DFT results

When YSb3Se6 in P21/m is calculated with r2SCAN+rVV10 shifted to the HSE06 gap, the calculated offset of the absorption onset above the band gap is 0.45 eV, the direct-transition absorption onset at α = 10 × 10⁴ cm⁻¹ is 1.97 eV, the α at 589 nm (direct transitions only) is 13 per μm and the η_max of an ideal 0.5 μm thick solar cell (direct transitions only) is 22.7 %. We ran r2SCAN on CeReH9 in P63/mmc and found that its shortest Re–H bond length is 1.69 Å and its shortest Ce–H bond length is 2.50 Å. We ran r2SCAN+U on MgZn2Mn3O8 in P1 and found that its 44 component of the elastic stiffness tensor in Voigt notation is 78.1 GPa, its 55 component of the elastic stiffness tensor in Voigt notation is 67.7 GPa, its 66 component of the elastic stiffness tensor in Voigt notation is 53.8 GPa, its 14 component of the elastic stiffness tensor in Voigt notation is -24.4 GPa, its 15 component of the elastic stiffness tensor in Voigt notation is 11.3 GPa and its 16 component of the elastic stiffness tensor in Voigt notation is -22.7 GPa. We ran r2SCAN+rVV10 on (HBr)(HI) in Cm and found that its electron DOS effective mass is 0.81 m₀, its effective DOS N_c (T = 300 K) is 1.8e+19 cm⁻³, its splitting between the lowest and second-lowest conduction bands is 0.63 eV, its m_h* is 1.2 m₀, its density-of-states mass m_d* for holes is 1.8 m₀ and its effective density of states for holes at T = 300 K is 6e+19 cm⁻³. We ran r2SCAN on Sc5Te in P4/mmm and found that its fractional change in magnetic moment per fractional change in volume is 3.37 and its hydrostatic bulk modulus is 63.3 GPa. We ran HSE06 on Cs2ZnFe(CN)6 in Fm-3m and found that its calculated E_g (direct) is 6.16 eV and its bandgap calculated with spin–orbit coupling (SOC) is 5.92 eV. When In2CrVO6 in R3 is calculated with r2SCAN+U, the In 5s orbital occupancy per atom is 0.6, the occupied In 5s band center relative to the valence band maximum is -6.32 eV, the In 5p orbital occupancy per atom is 0.7, the occupied In 5p band center relative to the valence band maximum is -4.82 eV, the Cr 3d orbital occupancy per atom is 4.1 and the occupied Cr 3d band center relative to the valence band maximum is -2.86 eV. We ran r2SCAN on Ca3Mg5Si8O24 in P1 and found that its Si 3p orbital occupancy per atom is 0.9, its occupied Si 3p band center relative to the valence band maximum is -4.29 eV, its O 2p orbital occupancy per atom is 5.3 and its occupied O 2p band center relative to the valence band maximum is -2.48 eV.